First-principles data

NaH (Fm-3m), neutral H vacancy, 32-atom cell; HSE06@PBE; calculated maximum gap around the Fermi energy 2.449 eV; calculated HOMO-LUMO energy gap ΔE$_{HL}$ 0.876 eV; net magnetic moment of the simulation cell (spin only) 1 μB; maximum local spin moment 0.020 μB
delafossite PdCoO$_2$ (R$\bar{3}$m), (11$\bar{2}$0) slab, 4.3 Å film; CHGNet 0.3.0 (machine-learned potential); specific surface energy 0.6 J m⁻²
ordered Al$_{0.25}$Ga$_{0.75}$F$_3$ (Im$\bar{3}$m); PET-MAD-S 1.6 (machine-learned potential); cell volume per atom 13 Å³ per atom
Cu, neutral vacancy, 27-atom cell, from the pure elements; SevenNet-0 (machine-learned potential); formation energy 0.9 eV [experimental value: Cu (fcc, Fm-3m): vacancy formation energy 1.27 eV (quenching)]
D023 TiAl$_3$, (100) slab, 3.9 Å film; DFT (PBE); work function Φ 4.2 eV
AlBNP (P3m1), (11$\bar{2}$0) slab, 6.3 Å film; DFT (PBEsol); ionisation energy 5.3 eV
K2AgBiSb2 (P-4m2), Pb substituting for Bi, 1 in 4; r²SCAN+D3(BJ) (remark: doubtful); average DOS within approximately ±0.4 eV of the Fermi level 0.213 states/eV per atom
corundum-type In$_2$O$_3$ (R$\bar{3}$c), (0001) slab, 14.6 Å film; DFT (PBEsol); ⟨d$_{NN}$⟩ 2.093 Å; z$_{max}$ − z$_{min}$ of the slab's atomic positions 12.31 Å; shortest nearest-neighbor distance 1.988 Å
Co$_3$NiCu (Imm2), (010) slab, 7.1 Å film; DFT (PBE); work function Φ 4.7 eV
ordered AlP$_{0.5}$As$_{0.5}$ (R3m); PET-OMat-S (machine-learned potential); E$_f$ -0.5 eV atom⁻¹
Ga4Al2P3SbAs2 (Cm); GFN1-xTB (tight binding); compression modulus 64 GPa
ordered Ba$_{0.5}$Sr$_{0.5}$O (P4/mmm), (110) slab, 13.6 Å film; HSE06@PBE; ionisation energy 4.3 eV